DFT results

| crystal | space group | system | method | remark | vacuum work function [eV] | measured |
|---|---|---|---|---|---|---|
| HfTeS$_{2}$ | - | Cl dopant on a Te site in a sheet, dopant: Cl, 12.5% | LDA | doubtful | 5.29 | - |
| rhombohedral AgCrS$_{2}$(11-20) slab | R3m | d$_{slab}$ = 5.2 Å | vdW-DF-cx | - | 5.01 | - |
| hexagonal Mn$_{3}$Pt(0001) slab | P6$_{3}$/mmc | d$_{slab}$ = 7.9 Å | PBE | doubtful | 5.24 | - |
| orthorhombic W$_{2}$MoGe$_{2}$Si$_{4}$(010) slab | Imm2 | d$_{slab}$ = 14.7 Å | r2SCAN | - | 4.95 | - |
| orthorhombic TaNbAsP(010) slab | Imm2 | d$_{slab}$ = 3.4 Å | LDA | doubtful | 5.13 | - |
| trigonal TiNi$_{3}$Al$_{2}$(11-20) slab | P-3m1 | d$_{slab}$ = 4.1 Å | PBE | - | 4.30 | - |
| Al$_{2}$TeSe | - | Hg dopant on an Al site (next to 1 Al and 3 Te) in a sheet, 1 of 18 replaced | revPBE+D3 | doubtful | 4.97 | - |
| rutile WO$_{2}$(100) slab | P4$_{2}$/mnm | d$_{slab}$ = 4.9 Å | LDA | - | 6.54 | WO2 (P21/c): work function 4.95 eV |
| Hf2TiC3 | Cmmm | (010) surface, 20.3 Å film | PBE | - | 4.30 | - |
| alpha-ZrSi(100) slab | - | d$_{slab}$ = 13.9 Å | r2SCAN | - | 2.55 | - |
| monoclinic VMoPt$_{4}$(100) slab | C2/m | d$_{slab}$ = 16.8 Å | LDA | - | 5.36 | - |
| rhombohedral AgAl(0001) slab | R-3m | d$_{slab}$ = 9.0 Å | PBEsol | - | 4.70 | - |
| Al$_{2}$Cu | - | (100) thin film, ~9 Å thick, outermost Al replaced by Co | PBE | - | 4.72 | - |
| orthorhombic NiGe(010) slab | - | d$_{slab}$ = 6.9 Å | r2SCAN+rVV10 | - | 4.73 | - |
| Na2LiSbO4 | P-6m2 | (11-20) surface, 5.4 Å film | PBEsol | - | 4.12 | - |
| WC-type NbN(11-20) slab | - | d$_{slab}$ = 5.9 Å | PBE | - | 4.06 | NbN (phase not stated): work function 3.92 eV |
| trigonal ZnAl$_{2}$(10-10) slab | P-3m1 | d$_{slab}$ = 12.1 Å | PBE+D3 | - | 4.23 | - |
| tetragonal Zr$_{2}$Si(101) slab | I4/mcm | d$_{slab}$ = 4.1 Å | AM05 | - | 2.98 | - |
| hexagonal WPb$_{2}$(11-20) slab | P6$_{2}$22 | d$_{slab}$ = 10.2 Å | PBE | - | 3.83 | - |
| PbSb$_{2}$Te$_{4}$ | - | In dopant on a Pb site in a sheet, 1 of 4 replaced | MS2 | - | 4.77 | - |
| YCI | C2/m | sheet, 1 layer | PBE+D3(BJ) | - | 4.36 | - |
| HfTiN2 | P4/mmm | (110) surface, 10.9 Å film | PBEsol | - | 2.50 | - |
| ZrSnS2Se2 | - | sheet | PBEsol | doubtful | 5.86 | - |
| monoclinic Sc$_{3}$In$_{2}$N$_{5}$(100) slab | C2/m | d$_{slab}$ = 4.6 Å | PBEsol | - | 5.18 | - |